Calculated properties

Q: What does SevenNet-0 (machine-learned potential) give for a neutral Nb monovacancy (V_Nb) (site 2 of 3) in TaNb6P7 [P-6m2, hexagonal] (42 atoms per supercell, pure elements as reference)?
A: The defect formation energy is 2.33 eV.

Task: estimate the PBE result for the (001) surface plane of PdSe2 [Pa-3, cubic] (thickness t = 6.3 Å).
Answer: ⟨d_NN⟩ 2.490 Å, z_max − z_min of the slab's atomic positions 4.837 Å and shortest interatomic distance 2.460 Å

Q: What does PBE give for the (010) surface plane of In2Hf2O7 [C2/m, monoclinic] (thickness t = 4.5 Å) (remark: doubtful: it includes the strain energy of another functional's geometry)?
A: The surface energy γ is 0.93 J m-2.

Q: What does MACE-MPA-0 (machine-learned potential) give for the (101) surface plane of t-HfO2 (thickness t = 8.8 Å)?
A: The surface energy γ is 1.01 J m-2.

Task: estimate the PBEsol result for a neutral O monovacancy (V_O) (5-fold site) in ordered Ba0.5Sr0.5TiO3 [I4mm, tetragonal] (30 atoms per supercell, pure elements as reference).
Answer: defect formation energy 5.49 eV

Task: estimate the PBE+D3(BJ) result for the (10-10) surface plane of MgZn5O6 [P31m, trigonal] (thickness t = 4.9 Å) (remark: doubtful: it includes the strain energy of another functional's geometry).
Answer: surface energy γ 1.21 J m-2

Task: estimate the PBEsol result for neutral Au on the In site (Au_In) (site 1 of 3) in Au2In3Sn [R3m, rhombohedral] (calculated in a cell of 24 atoms).
Answer: mean density of states in a window of roughly ±0.4 eV centred on E_F 0.340 states/eV per atom

Task: estimate the rev-vdW-DF2 result for Mo4O2Se3Te3 [Pm].
Answer: volumetric mass density 7.051 g/cc, ⟨d_NN⟩ 2.372 Å, a-axis length 5.641 Å, lattice parameter b 3.247 Å, c 13.34 Å and conventional-cell β 93.41 °